Simulation summary

Q: What does DFT (r2SCAN) give for monoclinic ScLuF6 in P2/m (on the lattice of YLuF6)?
A: The lowest optical phonon at the zone centre (negative if imaginary) is -95.25 cm⁻¹, the mean electronic relative permittivity is 2.444 and the long-wavelength refractive index (mean over directions) is 1.563.